Simulation summary

(101̄0) HfMn₂ surface (P6₃/mmc) by r2SCAN meta-GGA (remark: on the Mn side of (10−10), with the saddle 0.25 eV below the gas) => r2SCAN NH₃(g) dissociative chemisorption barrier 0.00 eV